r²SCAN+rVV10 gives trigonal Ge2TaSe4 (P3m1, No. 156) a largest atomic moment of 0.31 μB, a magnetisation of 0.00 T, a size of the spin polarisation at Fermi level of 0.00 % and a lead of parallel spins over the best other order of -16 meV per magnetic atom.